Calculated properties

Q: What does MACE-MPA-0 (machine-learned potential) give for a LaSc₂In₃(1 1 0) slab (space group P4/mmm, tetragonal) (10.2-Å-thick slab)?
A: The γ_surf is 0.82 J/m^2.

Q: What does MACE-MPA-0 (machine-learned potential) give for the (10-11) surface of PdNi2Sn4 (space group R-3m) (10.6 Å film)?
A: The γ_surf is 0.75 J/m^2.

Task: estimate the r²SCAN result for a TiPd₃Zn₂(1 1 0) slab (space group P4/mmm, tetragonal) (8.1-Å-thick slab).
Answer: γ_surf 1.69 J/m^2

Q: What does r²SCAN give for a KTlCu₂Cl₄(0 1 0) slab (space group I222, orthorhombic) (14.7-Å-thick slab)?
A: The γ_surf is 0.20 J/m^2.

Task: estimate the GGA-PBEsol result for a Ba₂AuSi(112̄0) slab (space group R3m, rhombohedral) (6.7-Å-thick slab).
Answer: γ_surf 0.56 J/m^2

Task: estimate the optB88-vdW result for the (11-20) surface of LaTaSi3 (space group P63/mmc) (6.2 Å film) (remark: doubtful: it includes the strain energy of another functional's geometry).
Answer: γ_surf 1.65 J/m^2

Q: What does GGA-PBEsol give for a VPd₂Au(112̄0) slab (space group R3m, rhombohedral) (4.1-Å-thick slab)?
A: The γ_surf is 1.85 J/m^2.

Task: estimate the GAM result for the (11-20) surface of LuTlS2 (space group R-3m) (3.9 Å film) (remark: doubtful: it includes the strain energy of another functional's geometry).
Answer: γ_surf 0.36 J/m^2

Task: estimate the r2SCAN+SOC result for the (100) surface of Zr2AuAg (space group I4/mmm) (6.3 Å film) (remark: doubtful: it includes the strain energy of another functional's geometry).
Answer: γ_surf 1.48 J/m^2

Q: What does HSE give for an ordered Ba₀.₅Ca₀.₅AuAs(112̄0) slab (space group P3̄m1, trigonal) (11.1-Å-thick slab) (remark: doubtful: it includes the strain energy of another functional's geometry)?
A: The γ_surf is 0.75 J/m^2.

Q: What does HSE give for an Y₄N₃(112̄0) slab (space group R3̄m, rhombohedral) (6.9-Å-thick slab) (remark: doubtful: it includes the strain energy of another functional's geometry)?
A: The γ_surf is 1.73 J/m^2.

Q: What does MACE-MPA-0 (machine-learned potential) give for a RbAlSbH(112̄0) slab (space group R3m, rhombohedral) (17.5-Å-thick slab)?
A: The γ_surf is 0.37 J/m^2.

Q: What does MACE-MPA-0 (machine-learned potential) give for a BaMgO₂(1 0 0) slab (space group P4/nmm, tetragonal) (9.8-Å-thick slab)?
A: The γ_surf is 0.86 J/m^2.

Q: What does HSE give for a HfAu₅(1 0 0) slab (space group C2/m, monoclinic) (13.2-Å-thick slab) (remark: doubtful: it includes the strain energy of another functional's geometry)?
A: The γ_surf is 1.12 J/m^2.

Q: What does DFT-LDA give for a V₄AgTe₈(0 0 1) slab (space group F4̄3m, cubic) (10.9-Å-thick slab) (remark: doubtful: it includes the strain energy of another functional's geometry)?
A: The γ_surf is 0.52 J/m^2.

Task: estimate the r2SCAN+D3(BJ)-ATM result for a TiSi₃C₄(0 1 0) slab (space group Cm, monoclinic) (4.7-Å-thick slab).
Answer: γ_surf 2.63 J/m^2

Task: estimate the PET-OMAD-S (machine-learned potential) result for a TiMoSi(0 0 1) slab (space group Pnma, orthorhombic) (4.0-Å-thick slab).
Answer: γ_surf 2.58 J/m^2

Task: estimate the DFT-LDA result for the (001) surface of Ca4Sn2N (space group I41/amd) (7.2 Å film) (remark: doubtful: it includes the strain energy of another functional's geometry).
Answer: γ_surf 0.73 J/m^2

Task: estimate the MACE-MPA-0 (machine-learned potential) result for an YScAs(1 0 0) slab (space group P4/nmm, tetragonal) (10.2-Å-thick slab).
Answer: γ_surf 1.08 J/m^2

Task: estimate the GGA-PBEsol result for a CoSb2-type IrN₂(0 0 1) slab (6.9-Å-thick slab) (remark: doubtful).
Answer: γ_surf 0.46 J/m^2

Task: estimate the PBEsol+D3(BJ) result for a NaO₄I(0 0 1) slab (space group C2/c, monoclinic) (11.7-Å-thick slab) (remark: doubtful: it includes the strain energy of another functional's geometry).
Answer: γ_surf 0.38 J/m^2

Q: What does r²SCAN give for a Ba₂AuN₂(0 1 0) slab (space group C2/c, monoclinic) (8.5-Å-thick slab)?
A: The γ_surf is 0.55 J/m^2.

Task: estimate the GGA-PBEsol result for an ordered Hg₀.₅Mg₀.₅Te(112̄0) slab (space group R3m, rhombohedral) (6.9-Å-thick slab).
Answer: γ_surf 0.29 J/m^2

Task: estimate the HSE result for the (100) surface of Rh2O3(II)-type Fe2O3 (space group Pbcn) (10.3 Å film) (remark: doubtful: it includes the strain energy of another functional's geometry).
Answer: γ_surf 1.06 J/m^2
In experiments on Fe2O3 (R-3c), the mean surface energy is 1.357 J/m².

Q: What does r2SCAN+D4 give for the (11-20) surface of Ag3Cu2Al3 (space group P3m1) (7.1 Å film) (remark: doubtful: it includes the strain energy of another functional's geometry)?
A: The γ_surf is 1.21 J/m^2.

Task: estimate the PET-MAD-S 1.6 (machine-learned potential) result for the (11-20) surface of ScZr2Rh4Zn (space group R-3m) (6.7 Å film).
Answer: γ_surf 1.79 J/m^2

Q: What does rev-vdW-DF2 give for the (100) surface of avogadrite (KBF4) (space group Pnma) (13.0 Å film) (remark: doubtful: it includes the strain energy of another functional's geometry)?
A: The γ_surf is 0.31 J/m^2.

Q: What does r2SCAN+SOC give for a Ti₂InN(112̄0) slab (space group R3̄m, rhombohedral) (9.2-Å-thick slab)?
A: The γ_surf is 1.76 J/m^2.

Q: What does HSEsol give for the (001) surface of PtPd4Cu4 (space group I4/mmm) (5.6 Å film) (remark: doubtful: it includes the strain energy of another functional's geometry)?
A: The γ_surf is 1.75 J/m^2.

Task: estimate the MACE-MPA-0 (machine-learned potential) result for a Mg₃S₂Se(1 0 0) slab (space group Immm, orthorhombic) (7.4-Å-thick slab).
Answer: γ_surf 0.67 J/m^2

Q: What does r²SCAN give for a tetragonal MgF₂(1 1 0) slab (16.4-Å-thick slab)?
A: The γ_surf is 0.78 J/m^2.

Task: estimate the optB88-vdW result for a SrH₄N₂(1 1 0) slab (space group I4₁/amd, tetragonal) (9.6-Å-thick slab) (remark: doubtful: it includes the strain energy of another functional's geometry).
Answer: γ_surf 0.45 J/m^2